Simulation summary

Formula, Case, Theory, Remark, Result
antipolar Pbca phase of Hf0.5Zr0.5O2 with Al substituted on 6.25% of the cation sites and 1.56% of the O sites vacant for charge compensation, "clamped to the polar phase's (111) plane at -1% biaxial strain, in its own lowest orientation, one quasi-random Hf15Zr15Al2O63 cell", HSE06 on r2SCAN+rVV10 geometries, not checked against measurements, "highest occupied level relative to that of the polar Pca2_1 film, aligned at the anions 0.07 eV; conduction-band offset relative to the polar Pca21 film (anion-aligned) 0.05 eV"
bare β-Si3N4(10-10), "etch step *NH + HBr(g) → Br (on 1 Si) + *NH-H (HBr splitting its H-Br bond; once the site has reacted with 1 HBr), 1.32 nm² cell", transition-state theory on RPBE//r2SCAN+rVV10, not checked against measurements; a barrierless path may exist, log10(r/s⁻¹) for barrier crossing per vacant site from the gas at 1 Torr and 600 °C 2.0